DFT results

formula, space group, theory, density of states within about 0.4 eV of the Fermi energy [states/eV per atom], spin polarization ratio near the Fermi energy [%], maximum local spin moment [μB]
RhCo4, I4/m, DFT (PBEsol), 1.315, -37.48, 1.736